The etch step H2O2(g) → H2O (near the surface, with no covalent bond to it) + O (on a further Si and a further H), with the surface's Si-H parted (the first reaction of H2O2 near the Si-H end group's bond of (*Si)3SiH) on (111) surface of silicon with one H atop every top-layer Si atom (simulation cell with a 1.15 nm² cross-section parallel to the surface) was studied in transition-state theory on RPBE//r²SCAN+rVV10 (remark: r2SCAN+rVV10 missed its lab check on barriers; another bond may react more easily), where its log10 of the reaction rate per free site (s⁻¹) from the gas at 1 Torr and 25 °C equals -10.9, its log10 of the reaction rate per free site (s⁻¹) from the gas at 1 Torr and 250 °C equals -4.8 and its log10 of the reaction rate per free site (s⁻¹) from the gas at 1 Torr and 600 °C equals -1.4.

The etch step (*O)2SiF2 + H2O(g) → (*O)SiF2(OH) + *OH (H2O breaking the Si-O back bond) on (0001)-oriented α-quartz (SiO2) with surface fluorine at an areal density of 9.7 atoms/nm² (computational cell spanning 1.44 nm² in the surface plane) was studied in transition-state theory on HSE06-D3(BJ)//r²SCAN+rVV10 (remark: r2SCAN+rVV10 missed its lab check on barriers; a higher saddle may lie on the way), where its log10 of the reaction rate per free site in s⁻¹ from the gas phase at 1 Torr and 25 °C equals -12.9, its log10 of the reaction rate per free site in s⁻¹ from the gas phase at 1 Torr and 250 °C equals -6.6, its log10 of the reaction rate per free site in s⁻¹ from the gas phase at 1 Torr and 600 °C equals -3.1, its log₁₀ of the surface reaction rate constant k (s⁻¹) from the adsorbed state at 25 °C equals -7.1 and its log₁₀ of the surface reaction rate constant k (s⁻¹) from the adsorbed state at 250 °C equals 0.7.

Within transition-state theory on HSE06-D3(BJ)//r²SCAN+rVV10, the reaction SiHCl3(g) → SiHCl2* + Cl* (dissociative adsorption) at the two atoms of one dimer (bare Si and bare Si) on Si(001) 2×1 surface, H-terminated away from the reaction site, with one Ge atom in the nearest top-layer site of the same kind not bonded to the reaction site (cell cross-section 2.36 nm² parallel to the surface) (remark: r2SCAN+rVV10 missed its lab check on barriers) is found to have a log10 of the reaction rate per free site in s⁻¹ from the gas at 1 Torr and 400 °C of 3.5, a log10 of the reaction rate per free site in s⁻¹ from the gas at 1 Torr and 600 °C of 3.0, a log10 of the reaction rate per free site in s⁻¹ from the gas at 1 Torr and 800 °C of 2.8, a log10 of the reaction rate per free site in s⁻¹ from the gas at 1 Torr and 1000 °C of 2.6, a log10 k (s⁻¹) for barrier crossing from the adsorbed state, 400 °C of 10.8 and a log10 k (s⁻¹) for barrier crossing from the adsorbed state, 600 °C of 11.0.

The reaction SiH3(g) + H* → SiH4(g) (abstraction by a radical) at a surface C atom at a step's edge on 4H-SiC(0001) with bilayer steps and an adsorbed H layer (cell cross-section 2.62 nm² parallel to the surface) was studied in transition-state theory on RPBE//r²SCAN+rVV10 (remark: r2SCAN+rVV10 missed its lab check on barriers; a barrierless path may exist), where its log10 of the reaction rate per free site in s⁻¹ from the gas at 1 Torr and 1100 °C equals 1.0, its log10 of the reaction rate per free site in s⁻¹ from the gas at 1 Torr and 1350 °C equals 1.6 and its log10 of the reaction rate per free site in s⁻¹ from the gas at 1 Torr and 1600 °C equals 2.0.

The ligand transfer F* + Hhfac → hfac* + HF, which hands hfac to a top Al atom (originally bonded to 2 O and 2 F) on a-Al2O3 with 7.2 F/nm² (simulation cell with a 1.11 nm² cross-section parallel to the surface) was studied in transition-state theory on rev-vdW-DF2//r²SCAN+rVV10 (remark: r2SCAN+rVV10 missed its lab check on barriers; a lower path may exist; one patch of a glass that a learned potential made; the barrier may be largely the molecule's release from another site; the surface is metastable, as it has a lower form), where its log10 of the reaction rate per free site (s⁻¹) from the gas at 1 Torr and 150 °C equals -1.5, its log10 of the reaction rate per free site (s⁻¹) from the gas at 1 Torr and 250 °C equals -1.4, its log10 of the reaction rate per free site (s⁻¹) from the gas at 1 Torr and 350 °C equals -1.3, its log10 k (k in s⁻¹) at 150 °C, starting from the adsorbed state equals -1.0, its log10 k (k in s⁻¹) at 250 °C, starting from the adsorbed state equals 1.6 and its log10 k (k in s⁻¹) at 350 °C, starting from the adsorbed state equals 3.4.

Within transition-state theory on rev-vdW-DF2//r²SCAN+rVV10, the reaction GeH4(g) → GeH3* + H* (dissociative adsorption) at the two atoms of one dimer (bare Si and bare Si) on bare Si0.25Ge0.75(001)-2×1 surface (cell cross-section 2.51 nm² parallel to the surface) (remark: r2SCAN+rVV10 missed its lab check on barriers; one random arrangement of the alloy) is found to have a log10 of the reaction rate per free site in s⁻¹ from the gas at 1 Torr and 300 °C of 1.8, a log10 of the reaction rate per free site in s⁻¹ from the gas at 1 Torr and 400 °C of 2.0, a log10 of the reaction rate per free site in s⁻¹ from the gas at 1 Torr and 500 °C of 2.1, a log10 k (s⁻¹) for barrier crossing from the adsorbed state, 300 °C of 9.0, a log10 k (s⁻¹) for barrier crossing from the adsorbed state, 400 °C of 9.5 and a log10 k (s⁻¹) for barrier crossing from the adsorbed state, 500 °C of 9.8.

The ligand transfer F* + BCl3 → Cl* + BFCl2, which hands Cl to a top Hf atom (originally bonded to 6 F) on HfF4 (100) surface (simulation cell with a 1.52 nm² cross-section parallel to the surface) was studied in transition-state theory on ωB97M-V//r²SCAN+rVV10 (remark: r2SCAN+rVV10 missed its lab check on barriers), where its log10 of the reaction rate per free site (s⁻¹) from the gas at 1 Torr and 150 °C equals 4.0, its log10 of the reaction rate per free site (s⁻¹) from the gas at 1 Torr and 250 °C equals 3.4, its log10 of the reaction rate per free site (s⁻¹) from the gas at 1 Torr and 350 °C equals 3.0, its log10 k (k in s⁻¹) at 150 °C, starting from the adsorbed state equals 8.9, its log10 k (k in s⁻¹) at 250 °C, starting from the adsorbed state equals 9.5 and its log10 k (k in s⁻¹) at 350 °C, starting from the adsorbed state equals 9.9.

Within transition-state theory on r²SCAN+rVV10, the etch step (*N)2(*NH)SnF + HF(g) → (*N)2SnF2···*NH2 (HF adding across the Sn-N back bond (to *NH); Sn in place of the reacting Si atom) on β-Si3N4(0001) slab capped with 6.0 NH2/nm² and 6.0 NH/nm² (computational cell spanning 1.50 nm² in the surface plane) (remark: this method missed its lab check on barriers; the saddle may be that of another motion) is found to have a log10 of the reaction rate per free site in s⁻¹ from the gas phase at 1 Torr and 250 °C of 3.0, a log10 of the reaction rate per free site in s⁻¹ from the gas phase at 1 Torr and 600 °C of 2.7, a log₁₀ of the surface reaction rate constant k (s⁻¹) from the adsorbed state at 25 °C of 0.6, a log₁₀ of the surface reaction rate constant k (s⁻¹) from the adsorbed state at 250 °C of 5.6 and a log₁₀ of the surface reaction rate constant k (s⁻¹) from the adsorbed state at 600 °C of 8.2.

The etch step NF3(g) → F (on 1 Al) + NF2 (on 2 Al) (NF3 breaking its N-F bond) on bare Al(111) surface (simulation cell with a 1.10 nm² cross-section parallel to the surface) was studied in transition-state theory on rev-vdW-DF2//r²SCAN+rVV10 (remark: not checked against measurements), where its log10 of the reaction rate per free site (s⁻¹) from the gas at 1 Torr and 25 °C equals 4.3, its log10 of the reaction rate per free site (s⁻¹) from the gas at 1 Torr and 250 °C equals 4.0 and its log10 of the reaction rate per free site (s⁻¹) from the gas at 1 Torr and 600 °C equals 4.1.

The etch step *PH + HBr(g) → Br (on 2 In) + *PH-H (HBr splitting its H-Br bond) on InP(100)-(2×2), ending in P dimers with one H each (simulation cell with a 1.39 nm² cross-section parallel to the surface) was studied in transition-state theory on RPBE//r²SCAN+rVV10 (remark: not checked against measurements), where its log10 of the reaction rate per free site (s⁻¹) from the gas at 1 Torr and 25 °C equals -6.0, its log10 of the reaction rate per free site (s⁻¹) from the gas at 1 Torr and 250 °C equals -2.2 and its log10 of the reaction rate per free site (s⁻¹) from the gas at 1 Torr and 600 °C equals 0.0.

The reaction SiH3CH3(g) → SiH2CH3* + H* (dissociative adsorption) at the two atoms of one dimer (bare Si and bare Si) on clean Si0.75Ge0.25(001)-2×1, strained to the lattice of Si (−1.0%) (2.36 nm² cell) was studied in transition-state theory on RPBE//r²SCAN+rVV10 (remark: r2SCAN+rVV10 missed its lab check on barriers; one random arrangement of the alloy), where its log10 of the reaction rate per free site in s⁻¹ from the gas at 1 Torr and 400 °C equals -1.2, its log10 of the reaction rate per free site in s⁻¹ from the gas at 1 Torr and 600 °C equals -0.4, its log10 of the reaction rate per free site in s⁻¹ from the gas at 1 Torr and 800 °C equals 0.1 and its log10 of the reaction rate per free site in s⁻¹ from the gas at 1 Torr and 1000 °C equals 0.5.

The reaction O-H* + GaMe3 → O-GaMe2* + CH4 (first ligand exchange) on hydroxylated (-111) surface of monoclinic ZrO2, bearing 4.5 bridging OH groups per square nanometre (cell cross-section 1.33 nm² parallel to the surface) was studied in transition-state theory on HSE06-D3(BJ)//r²SCAN+rVV10 (remark: r2SCAN+rVV10 missed its lab check on barriers), where its log10 of the reaction rate per free site in s⁻¹ from the gas at 1 Torr and 300 °C equals 2.6, its log10 of the reaction rate per free site in s⁻¹ from the gas at 1 Torr and 400 °C equals 2.1, its log10 k (s⁻¹) for barrier crossing from the adsorbed state, 100 °C equals -0.8, its log10 k (s⁻¹) for barrier crossing from the adsorbed state, 200 °C equals 2.0, its log10 k (s⁻¹) for barrier crossing from the adsorbed state, 300 °C equals 3.8 and its log10 k (s⁻¹) for barrier crossing from the adsorbed state, 400 °C equals 5.1.

Within transition-state theory on HSE06-D3(BJ)//r²SCAN+rVV10, the etch step *Hf + *OH + HF(g) → *Hf-F + H2O(g) (HF turning OH into H2O) on hydroxyl-terminated monoclinic-phase HfO2(001) carrying 7.6 bridging OH groups per nm² (simulation cell with a 1.06 nm² cross-section parallel to the surface) (remark: not checked against measurements; the barrier may be largely the molecule's release from another site; the products lie above the transition state) is found to have a log10 of the reaction rate per free site (s⁻¹) from the gas at 1 Torr and 600 °C of 4.0, a log10 k (k in s⁻¹) at 25 °C, starting from the adsorbed state of 8.4, a log10 k (k in s⁻¹) at 250 °C, starting from the adsorbed state of 10.3 and a log10 k (k in s⁻¹) at 600 °C, starting from the adsorbed state of 11.2.

The etch step (*Ge)3GeH + HBr(g) → (*Ge)2GeHBr + *GeH (HBr breaking the Ge-Ge back bond) on Ge(111):H (1 H per top Ge) (computational cell spanning 1.25 nm² in the surface plane) was studied in transition-state theory on r²SCAN+rVV10 (remark: this method missed its lab check on barriers), where its log10 of the reaction rate per free site in s⁻¹ from the gas phase at 1 Torr and 25 °C equals -20.8, its log10 of the reaction rate per free site in s⁻¹ from the gas phase at 1 Torr and 250 °C equals -10.5, its log10 of the reaction rate per free site in s⁻¹ from the gas phase at 1 Torr and 600 °C equals -4.8 and its log₁₀ of the surface reaction rate constant k (s⁻¹) from the adsorbed state at 25 °C equals -13.5.

Within transition-state theory on rev-vdW-DF2//r²SCAN+rVV10, the reaction SiH4(g) → SiH3* + H* (dissociative adsorption; SiH3 goes to the Ge atom and H to the Sn atom) at the two atoms of one dimer (bare Ge and bare Sn) on otherwise hydrogen-terminated Ge(001) 2x1 surface (cell cross-section 2.56 nm² parallel to the surface) (remark: r2SCAN+rVV10 missed its lab check on barriers) is found to have a log10 of the reaction rate per free site in s⁻¹ from the gas at 1 Torr and 300 °C of -8.2, a log10 of the reaction rate per free site in s⁻¹ from the gas at 1 Torr and 400 °C of -6.5, a log10 of the reaction rate per free site in s⁻¹ from the gas at 1 Torr and 500 °C of -5.3, a log10 k (s⁻¹) for barrier crossing from the adsorbed state, 300 °C of -1.0, a log10 k (s⁻¹) for barrier crossing from the adsorbed state, 400 °C of 0.9 and a log10 k (s⁻¹) for barrier crossing from the adsorbed state, 500 °C of 2.3.

Within transition-state theory on r²SCAN+rVV10, the reaction O-Ti(NMe2)3* + H2O → O-Ti(NMe2)2(OH)* + HNMe2 (co-reactant's ligand exchange; following O-H* + Ti(NMe2)4 → O-Ti(NMe2)3* + HNMe2; the grafted Ti is bonded to two O of the surface) on amorphous InGaZnO4 with 6.9×10¹⁴ OH/cm² (cell cross-section 1.16 nm² parallel to the surface) (remark: this method missed its lab check on barriers; a higher saddle may lie on the way; one patch of a glass that a learned potential made; the products lie above the transition state) is found to have a log10 of the reaction rate per free site in s⁻¹ from the gas at 1 Torr and 200 °C of 4.6, a log10 of the reaction rate per free site in s⁻¹ from the gas at 1 Torr and 300 °C of 4.0, a log10 of the reaction rate per free site in s⁻¹ from the gas at 1 Torr and 400 °C of 3.7, a log10 k (s⁻¹) for barrier crossing from the adsorbed state, 100 °C of 3.4, a log10 k (s⁻¹) for barrier crossing from the adsorbed state, 200 °C of 5.3 and a log10 k (s⁻¹) for barrier crossing from the adsorbed state, 300 °C of 6.5.